Calculated properties

formula	symmetry	case	functional	remark	result	measured
monoclinic Ba2CuAgCd2S5	Cm	+2.25% biaxial strain in the (001) plane	hybrid DFT (HSE06)	-	volume 25 Å³ per atom	-
orthorhombic Nb8Al	Fmmm	-	hybrid DFT (HSE06)	-	formation energy -0.1 eV per atom	-
trigonal SrLaAg2Bi2	P-3m1	-	hybrid DFT (HSE06)	-	volume 29 Å³ per atom	-
monoclinic ZnN2F2	C2/m	-	PBEsol+D3	doubtful: the cell isn't fully relaxed	formation energy -1.5 eV per atom	-
zinc-blende CdSe	-	-1.5% biaxial strain in the (111) plane	WC	-	computed band gap 0.6 eV	unstrained CdSe (sphalerite, F-43m): band gap 1.7 eV (300 K, direct)
LaZnSi	I41md	-	hybrid DFT (HSE06)	-	bulk modulus 79 GPa	-
Sr2YAgTe4	P2/m	-	r2SCAN+SOC	-	hole mass (harmonic mean over directions) 0.456 m_e	-
GaVO4	I41/a	-	DFT (r2SCAN)	-	static dielectric constant 9	-
M'-YTaO4	P2/c	-1.5% biaxial strain in the (010) plane	DFT (r2SCAN)	-	energy relative to the unstrained cell 6.430 meV/atom; mean in-plane stress, positive in tension -5.691 GPa	-
trigonal Bi4Sb2S3	P-3m1	+2.25% biaxial strain in the (0001) plane	HSE06+D3	-	strain normal to the (0001) plane -2.252 %	-
tetragonal BaAg2Br8	I422	+2% uniaxial strain along [110]	DFT (PBEsol)	-	mean transverse strain -0.550 %	-
orthorhombic TaSi2	Cmcm	on the lattice of HfSi2	r2SCAN+SOC	-	density of states within about 0.2 eV of the Fermi level 0.396 states/eV per atom	-